Computed values

iridium (Ir) (Fm-3m, no. 225), isolated 1.09 nm thick (110) slab, thickness: 8 atomic layers, top-side adsorbate: ordered H at 9.5 atoms/nm², temperature: 300 K, transport direction: [1-10] | PBEsol + non-self-consistent spin-orbit coupling on rescaled r2SCAN geometries (remark: not checked against measurements; for the clean film: a lower magnetic state may have been missed; for the clean film: functionals differ widely on its moments) | ballistic conductance ratio G/G_clean (same crystallographic direction) 1.11
nickel disilicide (NiSi2) (Fm-3m, no. 225), isolated 0.62 nm thick (111) slab, conduction along [1-21] at 300 K, slab of 6 atomic layers cleaved to leave Si 0.78 Å above the underlying Ni plane on each face, ordered array of 8 Cl adatoms per nm² on the upper face | PBEsol on rescaled r2SCAN geometries (remark: not checked against measurements; for the clean film: a slightly lower magnetic state may exist) | ballistic conductance ratio G/G_clean (same crystallographic direction) 1.05